Computed values

At the PBEsol level, ZrHfC2 (P4/mmm) shows a formation enthalpy of -0.98 eV per atom.
At the PET-OMAD-S (machine-learned potential) level, cubic ordered Sn₀.₈₇₅Si₀.₁₂₅ (P-43m, No. 215) shows a formation enthalpy of 0.05 eV per atom.